First-principles data

Formula & Symmetry & Case & Method & Result \\
\hline
CsPbCO3F & P-6m2 & +1% biaxial strain in the (0001) plane & PBEsol & lowest q = 0 optical phonon frequency ν$_{opt}$ (minus sign if imaginary) 39.57 cm^-1 \\
PdIrSi$_2$ & Pmn2$_1$, orthorhombic & - & HSE06 & computed E$_{gap}$ 0.00 eV \\